DFT results

PBEsol+SOC gives ScGaO3 (P63/mmc) a calculated band-gap energy of 2.84 eV.
r2SCAN meta-GGA predicts that Sr2CdAsSb (Cmc21) (+1.5% biaxial strain in the (010) plane) has a calculated direct band gap of 0.703 eV.
DFT (PBEsol) predicts that CdPb4S2Se3 (Imm2) has a calculated band-gap energy of 0.62 eV.
optB88-vdW gives pyrite-type SnN2 a calculated band-gap energy of 0.78 eV.